DFT results

r2SCAN+rVV10 gives SnO (Pca21) (-1.5% uniaxial strain along [100]) a m$_{h}$* (harmonic average over directions) of 0.847 m_e, a median energy of optical excitations of 4.504 eV, an E$_{strain}$ of 0.998 meV atom⁻¹ and a uniaxial stress (tension positive) of -0.858 GPa.
WC gives PdAuAl$_{2}$ (C2/m) a mean density of states in a window of roughly ±0.4 eV centred on E$_{F}$ of 0.328 states/eV per atom.